Formula & Space group & Case & Method & Remark & Result & lab value \\
\hline
ScZrPd$_4$Ga$_2$ & P-6m2 & - & mBEEF & - & density of states within about 0.4 eV of the Fermi level 0.538 states/eV per atom & - \\
Hf3GeN2 & P63/mmc & Sb substituting for Ge, 25% Sb & HSE06 & - & density of states within about 0.4 eV of the Fermi level 0.273 states/eV per atom & - \\
CaLaPd4Ga2 & P-6m2 & - & WC & doubtful: it includes the strain energy of another functional's geometry & energy of formation -0.8 eV per atom & - \\
Mg$_2$Cd$_2$S$_3$Te & P3m1 & antimony-on-tellurium substitution ($\mathrm{Sb_{Te}}$), on 1 of 4 sublattice sites & r²SCAN+rVV10 & - & substitution energy 1.4 eV & - \\
IrCo$_3$Si$_2$ & Pmc2$_1$ & neutral silicon on the iridium site ($\mathrm{Si_{Ir}}$), 24-site supercell, all Δμ = 0 relative to the elemental phases & PBEsol & - & defect formation energy 0.3 eV & - \\
PtAu$_3$Pd$_2$Cu$_6$ & I4mm & - & r2SCAN & - & density 13.72 g/cm³; mean distance to the nearest neighbour 2.629 Å; lattice constant a 4.025 Å; lattice constant c 20.62 Å; mean distance from Pt to its 12 nearest neighbours 2.715 Å; mean distance from Au to its 12 nearest neighbours 2.733 Å & - \\
Ta$_2$Nb$_2$As$_7$P & P1 & - & TM & doubtful: it includes the strain energy of another functional's geometry & energy of mixing from TaNbAs4 and TaNbP4 in the Cm structure 7.284 meV/atom & - \\
MgInSnBi & - & film, in (110) orientation,, ca. 7 Å thick, in the ordered crystal's own setting, outermost In sites occupied by Pb & r2SCAN & - & work function 3.9 eV & - \\
BeZn$_2$S$_3$ & Imm2 & (0 1 0) surface, d$_{slab}$ = 5.5 Å & PET-OMAD-S+D3(BJ) (machine-learned potential) & - & surface energy 0.9 J/m² & - \\
thortveitite-type Co$_2$P$_2$O$_7$ & - & (1 1 0) surface, d$_{slab}$ = 5.0 Å & r²SCAN+rVV10 & - & electron affinity 5.0 eV & - \\
tetragonal CsSrCl$_3$ & - & - & MS1 & - & volume 37 Å³ per atom & - \\
Cs$_2$Zn$_2$STe$_2$ & C2/m & (0 1 0) surface, d$_{slab}$ = 11.0 Å & HSE06 & - & calculated smallest direct gap 2.857 eV & - \\
Na$_2$SO$_3$ & P-3 & neutral missing sulfur atom ($\mathrm{V_{S}}$), 36-atom supercell & TPSS & - & net spin moment of the cell 4 μB; largest spin moment on one atom 1.025 μB & - \\
HfZr$_2$NbTe$_8$ & P-1 & neutral missing tellurium atom ($\mathrm{V_{Te}}$) (site 2 of 4), 24-site supercell, all Δμ = 0 relative to the elemental phases & HSE06+D3(BJ) & doubtful: it includes the strain energy of another functional's geometry & defect formation energy 3.1 eV & - \\
SnGe$_7$ & Imm2 & neutral missing germanium atom ($\mathrm{V_{Ge}}$) (site 5 of 7), 32-atom supercell & LDA & - & density of states within about 0.4 eV of the Fermi level 0.197 states/eV per atom & - \\
ZnTa$_2$O$_6$ & P4$_2$/mnm & bismuth-on-tantalum substitution ($\mathrm{Bi_{Ta}}$), on 1 of 8 sublattice sites & HSE06 & - & calculated widest gap near the Fermi level 2.971 eV; calculated gap between filled and empty levels 2.971 eV & undoped ZnTa2O6 (Pbcn): band gap 4.36 eV \\